{"formula": "anatase TiO2 with 1 Sr for Ti and 2 interstitial H in 16 formula units", "case": "lowest arrangement found, stress-free, space group C2, the ideal anatase cell's axes a ≤ b", "xc": "r2SCAN+rVV10", "remark": "this method missed its lab check", "soft-mode dielectric strength normalised to the sum over all polar phonons (E ∥ a)": 0.15, "soft-mode fraction of the ionic dielectric constant along b": 0.15}